Formula, Space group, System, experimental value, Theory, Remark, Result
tungsten, -, "thin (110)-oriented layer, ≈11 Å thick, W → Ti substitution at the outermost W sites", -, PBE, -, net magnetic moment μ 0.23 Bohr magnetons per atom
(0001)-oriented dhcp cobalt surface, -, 6.0 Å thick film, -, AM05, -, net magnetic moment μ 1.61 Bohr magnetons per atom
(100)-oriented matlockite-type BaFI surface, "P4/nmm, No. 129", 4.6 Å thick film, -, PBE, -, ionization energy 6.15 eV
Hf2ZrSe6, "C2/m, No. 12", "two-dimensional (2D) nanosheet, 3 monolayers", -, PBEsol, -, electron affinity χ 5.29 eV
TaW3Si8, "Fmmm, No. 69", "neutral W vacancy (site 1 of 2), cell size N_atoms = 24", -, PBE, -, mean outward NN displacement Δr around the defect -0.031 Å; greatest distance moved by any host atom 0.045 Å
CuNi3Sn2, -, "thin (001)-oriented layer, t_film ≈ 13 Å, surface ∥ parent {001}_tet, Si replacing the outermost Sn", -, LDA, -, density of states N(E) averaged over approximately E_F ± 0.2 eV 0.537 states/eV per atom
ordered W0.5Mo0.5S0.5Se1.5, "P3m1, No. 156", "neutral Se vacancy (site 3 of 3), 24-atom simulation cell, with respect to the elemental phases", -, r2SCAN, doubtful: it includes the strain energy of another functional's geometry, E_form 3.14 eV
ordered Mg0.5Cd0.5SnO3, "R3, No. 146", -, -, r2SCAN+rVV10, doubtful: it includes the strain energy of another functional's geometry, ΔE_f -2.10 eV/atom
ordered Si0.5Ge0.5, "R-3m, No. 166", -, -, PET-OMat-S (machine-learned potential), -, ΔE_f 0.02 eV/atom
monoclinic hafnium dioxide, -, "O-site N (3-fold site), 6.25% N doping", -, PBE, -, total magnetization of the cell 1 μ_B; largest atomic spin magnetic moment 0.252 μ_B
LaB6, Pm-3m, "neutral La interstitial, 28-atom cell, La-rich", -, PBEsol, -, E_form 10.50 eV
(11-20)-oriented ordered Sn0.25Si0.75 surface, "R3m, No. 160", "H-passivated thin film, t = 4.1 Å", -, LDA, -, electron affinity χ 3.29 eV
cubic Hf3N4, I-43d, "Si substituting for N, 1 in 16", -, PBE, doubtful, total magnetization of the cell 0.471 μ_B; largest atomic spin magnetic moment 0.060 μ_B
CaF2, -, "(010) film, about 7 Å thick", -, HSEsol, -, electron affinity χ 1.06 eV
BeBr2, Ibam, "neutral Xe interstitial, 30-atom cell, Be-rich", -, PET-OMat-S+D3(BJ) (machine-learned potential), -, E_form 2.34 eV
CdPtF6, "R-3, No. 148", "neutral Cd vacancy, cell size N_atoms = 32", -, r2SCAN, -, total magnetization of the cell 2 μ_B; largest atomic spin magnetic moment 0.240 μ_B
(001)-oriented nickel surface, -, 5.2 Å thick film, work function 5.22 eV ((001) face), LDA, -, work function Φ 5.11 eV
ordered GeTe0.5Se0.5, "Pmc2_1, No. 26", "two-dimensional (2D) nanosheet, 3 monolayers", -, LDA, doubtful, electron affinity χ 3.85 eV
fluorite-type PtGa2, Fm-3m, "Zn substituting for Ga, 1 in 16", -, vdW-DF-cx, doubtful: it includes the strain energy of another functional's geometry, ΔE_sub 0.27 eV
monoclinic AlNbO4, C2/m, "(100) surface, 17.4 Å film", -, PBEsol, -, surface energy γ 1.48 J/m2
Mn2HgS3, "Imm2, No. 44", -, -, revPBE, -, largest atomic spin magnetic moment 4.531 μ_B
ordered In0.25Ga0.25Al0.5N, "I-4, No. 82", "neutral Ga vacancy, 40-atom simulation cell, with respect to the elemental phases", -, PBE+D3(BJ), doubtful: it includes the strain energy of another functional's geometry, E_form 7.23 eV
ordered In0.4Ga0.4Al0.2Sb0.2As0.8, "Cm, No. 8", -, -, RPBE+D3, doubtful: it includes the strain energy of another functional's geometry, enthalpy of mixing ΔH_mix from the Cm end members In2Ga2AlSb5 and In2Ga2AlAs5 9.442 meV/atom
ordered Sc0.4In0.2Al0.4N, "R3m, No. 160", "N-site O (site 1 of 5), 6.67% O doping", -, PBE, -, a 3.105 Å; cell length c 38.11 Å; average nearest-neighbor distance at the 6-coordinate dopant site 2.244 Å; relative change in volume per atom -0.007 %